First-principles data

Crystal & Symmetry & Functional & Remark & Energy of mixing from HfPt and VPt in the P4/nmm structure [meV/atom] \\
\hline
HfVPt2 & Imma & LDA & doubtful: it includes the strain energy of another functional's geometry & 50.82 \\